According to HISS, an O vacancy near the interface of orthorhombic HfO2(100) on amorphous SiO2 (3.0 Å inside o-HfO2 from interface #2, site with 4 Hf neighbours) (remark: one site in one model; a metastable level in HSE06; the same calculation in HSE06 missed its lab check) has a thermodynamic transition level (+1/0) with respect to the valence band maximum of orthorhombic HfO2 of 4.70 eV, a thermodynamic transition level (0/-1) with respect to the valence band maximum of orthorhombic HfO2 of 6.11 eV and a thermodynamic transition level (-1/-2) with respect to the valence band maximum of orthorhombic HfO2 of 5.85 eV.